| Crystal | Symmetry | Case | Functional | Remark | Result |
|---|---|---|---|---|---|
| gaseous ZrCl3(NHMe) | - | name: trichloro(methylamido)zirconium | binary-encounter-Bethe (BEB) theory on G0W0 levels//ωB97X-D3(BJ) | not checked against measurements | electron-impact total ionization cross section (TICS) at 12 eV 0.292 Å²; electron-impact total ionization cross section (TICS) at 15 eV 2.91 Å²; electron-impact total ionization cross section (TICS) at 20 eV 7.75 Å²; electron-impact total ionization cross section (TICS) at 30 eV 14.1 Å²; electron-impact total ionization cross section (TICS) at 50 eV 19.1 Å²; electron-impact total ionization cross section (TICS) at 70 eV 20.0 Å² |
| elementary step *CH2NH2 → *CHNH2 + *H on the Ni/Si-terminated (010) facet of NiSi in the cell setting with b < a < c | - | - | RPBE//rev-vdW-DF2 | not checked against measurements | reaction energy relative to isolated adsorbed species, without coadsorbate interactions 0.34 eV |
| the third transition state in the aqueous cleavage of the Si-O bond of Si(OH)F2-OSi(OH)3 (a cluster model of SiO2) by H2F3⁻ | - | 3 further explicit waters, etchant at 1 mol/L, associative path; at this point: Si-F forms and H transfer | ωB97M-V/SMD//B3LYP-D4 | - | Wiberg bond index of the Si–O bond to the leaving group 0.67; intrinsic atomic orbital partial charge on the central silicon atom 2.02 e; IAO-derived partial atomic charge on the O being displaced -1.03 e; forming-bond Si–F Wiberg index 0.08 |
| hydroxyl-covered monoclinic HfO2(-111) with OH densities of 2.3 nm⁻² (terminal) and 2.3 nm⁻² (bridging) | - | Co atom (in C2CoNO3; bonded to N and 2 C, and to O of the surface) of the adsorbed product of the step Co(CO)3(NO) → Co(CO)2(NO)* + CO, adsorption density 0.76 nm⁻² | HSE06 ΔSCF on r2SCAN+rVV10 geometries | not checked against measurements; the product may have lower forms; less sure, as electrons probably drifted into a level that the hole pulls down; less sure for a transition metal in a compound | ΔBE(Co 2p3/2) vs. Co bonded to N and 3 C in Co(CO)3(NO)(g) -1.86 eV |
| diamond cubic Si | - | complex of a substitutional sulfur impurity and a substitutional platinum impurity (SSi–PtSi), spin-polarized, total moment 1 μB at charge state -1 and 0 μB at charge state -2, not the lowest-energy structure but a metastable one at charge state -1 | HSE06 hybrid DFT | it has rearranged away from the named sites; one charge is never the lowest (negative U); such values missed their lab check | E(q = -1, Req of q = -2) − E(q = -1, Req of q = -1) 0.09 eV; Huang–Rhys factor for lattice relaxation after the charge-state change -2 → -1, evaluated in charge state -1 8.9; effective vibrational quantum ħΩ at charge -1 along the generalized coordinate Q between charge states -1 and -2 11 meV; E(q = -2, Req of q = -1) − E(q = -2, Req of q = -2) 0.17 eV; Huang–Rhys factor for lattice relaxation after the charge-state change -1 → -2, evaluated in charge state -2 11; effective vibrational quantum ħΩ at charge -2 along the generalized coordinate Q between charge states -1 and -2 15 meV |
| SiCl4 adsorbed on Si-terminated Mo3Si(110) precovered with 16.3 O per nm² | - | 1.35 nm² cell | rev-vdW-DF2 | the surface itself rearranges; the layer rearranges into a lower form than its reference; the search may have missed a lower arrangement of the layer; may include a further rebuilding of the surface | net Bader charge of the adsorbate 0.03 e; adsorption-induced work function change -0.09 eV; ω_max of the adsorbate (harmonic) 595 cm⁻¹ |
| ordered Hf0.5Zr0.5O2 | Pc | sulfur-on-oxygen substitution (SO), polar o-phase, alternating Hf/Zr (001) layers, q = -1, 3-coordinate O site, defect point group C1 | PBEsol at r2SCAN's lattice | - | mean S–Zr distance (defect S to 2 Zr neighbours) 2.392 Å |
| amorphous In-Ga-Zn oxide (In:Ga:Zn = 2:1:1) | - | In atom (bonded to 5 O; to 6 O without the defect; 3.23 Å from the defect) at an O vacancy holding two H (charge 0; as two H on metals; the missing O was bonded to 3 In; nearest metals In at 1.9 Å, In at 2.1 Å, In at 2.3 Å, In at 3.1 Å and Ga at 3.4 Å) | HSE06 on r2SCAN geometries | such values missed their lab check, which had only other elements; a learned potential made the glass | C_Q (e²qQ/h) of ¹¹⁵In 271 MHz |
| clean Ir(111) surface | - | Cl atom (bonded to 3 Ir of the surface) of the adsorbed product of the step WCl5 → WCl4* + Cl*, adsorption density 0.98 nm⁻² | RPBE ΔSCF on r2SCAN+rVV10 geometries | not checked against measurements; the product may have lower forms | Cl 2p3/2 binding energy shift relative to Cl bonded to H in gas-phase HCl (work function of the adsorbate-free surface added) -3.31 eV |
| atomic P on the Si-terminated ZrSi2(021) surface | - | axes c < a < b, 1.6 P atoms/nm², most stable site | r2SCAN+rVV10 on rescaled rev-vdW-DF2 geometries | the same calculation in rev-vdW-DF2 missed its lab check on pure metals | P chemisorption energy (gas ref. PH3 − 3/2 H2, exothermic negative) -1.46 eV |
| uncovered (100) face of Si0.5Ge0.5, reconstructed into asymmetric dimers with primitive (2×2) periodicity | - | C atom (bonded to 2 H, C and S) of intact adsorbed EtSH, adsorption density 0.82 nm⁻² | r2SCAN on r2SCAN+rVV10 geometries | one random arrangement of the alloy; less sure, as electrons probably drifted into a level that the hole pulls down | atoms-in-molecules (AIM) charge on C with the core vacancy present and its charge counted -1.08 e; increase in the adsorbate's Bader electron population with the core hole (an overestimate of the charge transfer) 0.34 |
| corundum (Al2O3) | - | interstitial phosphorus (P_i), charge state -1, free-carrier scattering neglected, defect concentration 1 × 10²⁰ cm⁻³, directionally averaged | PBEsol (partly with r2SCAN force constants) + T-matrix and Boltzmann transport | the same calculation in r2SCAN missed its lab check on dopants that give free carriers; the defect's scattering is probably a little low | phonon thermal conductivity at 300 K including only the defect's force-constant perturbation and not its mass 23.8 W/mK |